First-principles data

Compound, Space group, System, Theory, Remark, Result
K3NaTh2O6, C2/c, interstitial O, r2SCAN with HSE06 band edges, further charges may be stable, transition level above valence band (0/-2) 3.11 eV; transition level below conduction band (0/-2) 2.15 eV
thulium actinium tungsten oxide TmAcWO6, No. 149, Nb atom occupying a W lattice site, HSE06, 4f levels left out, transition level above valence band (+1/-1) 1.17 eV; transition level below conduction band (+1/-1) 3.51 eV
Al4SiO8, C2/m, interstitial Si, DD-RSH-CAM, -, transition level above valence band (+4/+2) 4.28 eV; transition level below conduction band (+4/+2) 4.62 eV; transition level above valence band (+2/0) 5.71 eV; transition level below conduction band (+2/0) 3.18 eV; transition level above valence band (0/-1) 7.56 eV; transition level below conduction band (0/-1) 1.33 eV
Mg2VN3, Cmc21, Al on Mg's site, HSE06, further charges may be stable, transition level above valence band (+1/0) 2.34 eV; transition level below conduction band (+1/0) 0.71 eV
monoclinic HfO2, P21/c, N on O's site next to Si on Hf's site, HSE06, some electrons of N_O–Si_Hf(-2) may be the host's own; some electrons of N_O–Si_Hf(-3) may be the host's own, transition level above valence band (-2/-3) 5.48 eV; transition level below conduction band (-2/-3) 0.21 eV
zinc-blende boron nitride, -, C–C complex (C_B–C_N), r2SCAN, at or just beyond a band edge in HSE06, transition level above valence band (0/-2) 5.29 eV
B-ditantalum pentoxide, -, Ce atom occupying a Ta lattice site, r2SCAN with HSE06 band edges, -, transition level above valence band (+1/-1) 0.90 eV; transition level below conduction band (+1/-1) 3.79 eV; transition level above valence band (-1/-2) 3.85 eV; transition level below conduction band (-1/-2) 0.84 eV
wurtzite indium monoantimonide, -, Sn atom occupying an In lattice site, r2SCAN+rVV10 with HSE06 band edges, -, transition level above valence band (+1/0) 0.37 eV; transition level below conduction band (+1/0) 0.00 eV